Computed values

formula	system	theory	remark	result
Cu6 supported on Si(100)-2×1 saturated with OH and H (one of each per dimer, all OH on the same side of the row)	lowest heaped or upright form	r2SCAN+rVV10	an atom lies within the surface	shortest Cu-Cu distance within the cluster 2.33 Å; shortest distance to a surface H atom 1.67 Å; net Hirshfeld spin moment on the cluster 0.0 μB; adhesion energy against the free cluster frozen in this shape (positive if bound) 6.30 eV
6-atom Cu cluster on hydroxylated monoclinic HfO2(-111), with 2.3 terminal OH and 2.3 bridging OH per nm²	lowest flat-lying form	r2SCAN+rVV10	-	shortest Cu-Cu distance within the cluster 2.30 Å; shortest distance to a surface O atom 1.96 Å; net Bader charge on the cluster 0.26 e; net Hirshfeld spin moment on the cluster 0.0 μB; adhesion energy against the free cluster frozen in this shape (positive if bound) 4.34 eV
α-MoO₃(010)-supported Cu_5 cluster (bare support)	lowest heaped or upright form	r2SCAN+rVV10	an atom lies within the surface	shortest Cu-Cu distance within the cluster 2.33 Å; shortest distance to a surface O atom 1.83 Å; net Bader charge on the cluster 2.32 e; net Hirshfeld spin moment on the cluster 0.0 μB; adhesion energy against the free cluster frozen in this shape (positive if bound) 6.28 eV
6-atom Cu cluster on bare Si0.5Ge0.5(100), with buckled dimers (p(2×2))	lowest flat-lying form	r2SCAN+rVV10	-	shortest Cu-Cu distance within the cluster 2.37 Å; shortest distance to a surface Si atom 2.30 Å; net Bader charge on the cluster 0.06 e; net Hirshfeld spin moment on the cluster 0.0 μB; adhesion energy against the free cluster frozen in this shape (positive if bound) 10.93 eV
4-atom Cu cluster on β-Si3N4(0001) with 6.0 Si-H and 6.0 NH per nm²	lowest flat-lying form	r2SCAN+rVV10	the flat form isn't level	shortest Cu-Cu distance within the cluster 2.27 Å; shortest distance to a surface H atom 1.70 Å; net Bader charge on the cluster 0.04 e; net Hirshfeld spin moment on the cluster 0.0 μB; adhesion energy against the free cluster frozen in this shape (positive if bound) 1.88 eV
a 4-atom Cu cluster on α-cristobalite SiO2(101) with 2.4 OSiMe3 and 2.4 OH per nm²	lowest flat-lying form	r2SCAN+rVV10	may include a change of the surface itself; an atom lies within the surface; the flat form isn't level	shortest Cu-Cu distance within the cluster 2.24 Å; shortest distance to a surface H atom 1.91 Å; net Bader charge on the cluster 0.15 e; net Hirshfeld spin moment on the cluster 0.0 μB; adhesion energy against the free cluster frozen in this shape (positive if bound) 1.80 eV
a 5-atom Cu cluster on Cu(100)	lowest flat-lying form	r2SCAN+rVV10	-	shortest Cu-Cu distance within the cluster 2.46 Å; shortest distance to a surface Cu atom 2.37 Å; net Bader charge on the cluster -0.10 e; net Hirshfeld spin moment on the cluster 0.0 μB; adhesion energy against the free cluster frozen in this shape (positive if bound) 11.07 eV
supported Cu_5 cluster on surface-fluorinated α-Al₂O₃(0001) carrying 15.3 bridge-bonded F atoms/nm²	lowest flat-lying form	r2SCAN+rVV10	the program warned about an electronic state	shortest Cu-Cu distance within the cluster 2.29 Å; shortest distance to a surface F atom 2.86 Å; net Bader charge on the cluster 0.10 e; net Hirshfeld spin moment on the cluster 0.8 μB; adhesion energy against the free cluster frozen in this shape (positive if bound) 0.49 eV
Cu_5 on clean tetragonal W₂N(001) (β-Mo₂N structure)	lowest heaped or upright form	DFT-PBEsol	the surface is metastable, as it has a lower form	shortest Cu-Cu distance within the cluster 2.32 Å; shortest distance to a surface N atom 2.01 Å; net Bader charge on the cluster -0.19 e; net Hirshfeld spin moment on the cluster 0.0 μB; adhesion energy against the free cluster frozen in this shape (positive if bound) 7.66 eV
supported Cu_4 cluster on a single layer of MoTe₂	lowest flat-lying form	r2SCAN+rVV10	-	shortest Cu-Cu distance within the cluster 2.27 Å; shortest distance to a surface Te atom 2.50 Å; net Bader charge on the cluster 0.10 e; net Hirshfeld spin moment on the cluster 0.0 μB; adhesion energy against the free cluster frozen in this shape (positive if bound) 2.70 eV
a 4-atom Cu cluster on Ag(111)	lowest heaped or upright form	r2SCAN+rVV10	-	shortest Cu-Cu distance within the cluster 2.35 Å; shortest distance to a surface Ag atom 2.57 Å; net Bader charge on the cluster 0.14 e; net Hirshfeld spin moment on the cluster 0.0 μB; adhesion energy against the free cluster frozen in this shape (positive if bound) 6.16 eV
a 2-atom Cu cluster on Mo(110), with half a layer of O in threefold hollows (2×1)	lowest flat-lying form	r2SCAN+rVV10	-	shortest Cu-Cu distance within the cluster 2.46 Å; shortest distance to a surface Mo atom 2.49 Å; net Bader charge on the cluster -0.06 e; net Hirshfeld spin moment on the cluster 0.0 μB; adhesion energy against the free cluster frozen in this shape (positive if bound) 4.41 eV
a 4-atom Cu cluster on bare TiN(100)	lowest heaped or upright form	r2SCAN+rVV10	-	shortest Cu-Cu distance within the cluster 2.27 Å; shortest distance to a surface N atom 1.89 Å; net Bader charge on the cluster -0.19 e; net Hirshfeld spin moment on the cluster 0.0 μB; adhesion energy against the free cluster frozen in this shape (positive if bound) 5.01 eV
a 4-atom Cu cluster on Al(111)	lowest flat-lying form	r2SCAN+rVV10	-	shortest Cu-Cu distance within the cluster 2.43 Å; shortest distance to a surface Al atom 2.38 Å; net Hirshfeld spin moment on the cluster 0.0 μB; adhesion energy against the free cluster frozen in this shape (positive if bound) 7.79 eV
adsorbed Cu cluster of size n = 4 on Ru(0001)	lowest flat-lying form	r2SCAN+rVV10	-	shortest Cu-Cu distance within the cluster 2.48 Å; shortest distance to a surface Ru atom 2.47 Å; net Bader charge on the cluster 0.13 e; net Hirshfeld spin moment on the cluster 0.0 μB; adhesion energy against the free cluster frozen in this shape (positive if bound) 9.27 eV